Computed values

Task: estimate the PET-OMAD-S (machine-learned potential) result for LaPdAs [P6_3/mmc, No. 194].
Answer: volume 21.8 Å³ per atom

Q: What does DFT-r2SCAN give for Hf3ZrO8 [P-42m]?
A: The volume is 11.0 Å³ per atom.

Task: estimate the DFT-PBEsol result for Ni3Cu [C2/m, No. 12].
Answer: volume 10.6 Å³ per atom

Task: estimate the PET-OMat-S (machine-learned potential) result for SnGe5C2 [Pmm2, No. 25].
Answer: volume 17.5 Å³ per atom